Simulation summary

| formula | symmetry | method | result |
|---|---|---|---|
| TlEuCl₃ | Cmcm | r²SCAN+rVV10 | formation energy -2.2 eV/atom |
| ReGe₂ | C2/m | r²SCAN | plasma frequency 1.81 eV; rms Fermi velocity 2.34 ×10⁵ m/s; resistivity times mean free path 38.7 ×10⁻¹⁶ Ω m²; lowest plasma frequency 1.33 eV; highest plasma frequency 2.44 eV; resistivity times mean free path along best axis 24.3 ×10⁻¹⁶ Ω m² |
| Mn(AsF₆)₂ | P1̄ | r²SCAN+U+rVV10 | mean Bader basin volume (Mn) 10.0 Å³; mean Bader basin volume (As) 5.1 Å³; mean Bader basin volume (F) 13.6 Å³ |
| Ba₁₂Pt₂Ag₅ | C2/m | r²SCAN | electrons per atom (filled shells, Ba 5p) 6.0; band centre from the Fermi level (filled shells, Ba 5p) -14.57 eV; electrons per atom (filled shells, Pt 5d) 9.5; band centre from the Fermi level (filled shells, Pt 5d) -3.21 eV; electrons per atom (filled shells, Ag 4d) 9.9; band centre from the Fermi level (filled shells, Ag 4d) -5.02 eV |